First-principles data

intermetallic BaAuIn3 (space group I4mm, #107), +1% biaxial strain parallel to (110); DFT-r2SCAN (remark: without LO-TO splitting); maximum zone-center phonon frequency (no LO-TO splitting) 141 1/cm
Ca2H3Br (space group P-3m1); SOGGA; low-frequency dielectric constant 13.7
Y3Sc2AlN6 (yttrium scandium aluminum nitride) (space group C2/m, #12); DFT-r2SCAN (remark: doubtful); m_e* 0.28 m₀
SrSc2O4 (strontium scandium oxide) (space group Ama2, #40), +1% biaxial (010) strain at constant perpendicular cell length; DFT-r2SCAN; theoretical E_g^dir 4.116 eV
intermetallic VCu3 (space group Pm-3m, #221); DFT-HSE06; bulk elastic modulus 113 GPa
Rh2ZnGe (rhodium zinc germanide) (space group P4/mmm, #123); DFT-r2SCAN; electrical resistivity at 300 K 18.1 μΩ-cm
K2ThSnSe3S (space group Pm, #6); DFT-r2SCAN; m_e* 0.94 m₀
intermetallic MgHfIrRh (space group F-43m, #216); HISS (remark: without LO-TO splitting); maximum zone-center phonon frequency (no LO-TO splitting) 314 1/cm
Cu2ScAlS3Se (space group P1, #1); PET-MAD-S 1.6 (machine-learned potential); formation energy per atom -1.12 eV/atom
BaSrFe2C6 (barium strontium iron carbide) (space group Fm-3m, #225); PBEsol+SOC; net magnetization 0.48 μB per atom
intermetallic V3NbRu2 (space group P4/mmm, #123); DFT-PBEsol; V/N 13.8 Å^3/atom
intermetallic Ni2AlGa (space group P4/mmm, #123), in the unit cell of Pd2AlGa; DFT-r2SCAN; net magnetization 0.00 μB per atom
RbNa2BN2 (space group I4/mmm, #139); DFT-PBEsol; lowest ω_opt(Γ) (< 0 if imaginary) 77.46 1/cm; average electronic part of the relative permittivity 3.375; orientation-averaged phonon thermal conductivity at 300 K 2.834 W/m-K; in-plane (⊥ c) lattice thermal conductivity at 300 K 3.089 W/m-K; c-axis lattice thermal conductivity at 300 K 2.326 W/m-K; average lattice thermal conductivity of the isotopically pure crystal at 300 K 2.835 W/m-K
KBiO2 (potassium bismuth oxide) (space group C2/c, #15), +3% biaxial strain parallel to (010); DFT (LDA); theoretical band gap 1.69 eV
MgRh2O6 (magnesium rhodium oxide) (space group P-31m, #162); rev-vdW-DF2; theoretical band gap 0.00 eV
AlSiCN (space group P3m1), at 4 GPa; DFT-r2SCAN (remark: without LO-TO splitting); maximum zone-center phonon frequency (no LO-TO splitting) 820 1/cm